Calculated properties

Formula	Case	Method	Remark	¹⁷O QCC (C_Q) [MHz]
amorphous InGaZnO4 (cooled at 270 K/ps)	O atom (bonded to 2 In and 2 Zn; 2.71 Å from the defect) at interstitial H (charge -1; as H on metal; nearest metals Zn at 1.6 Å, Zn at 2.0 Å, In at 2.7 Å, Ga at 2.8 Å and Zn at 3.1 Å)	LAK on r2SCAN geometries	such values missed their lab check; a learned potential made the glass; usually not the lowest form at this charge; includes a lasting rearrangement of the glass	-3.59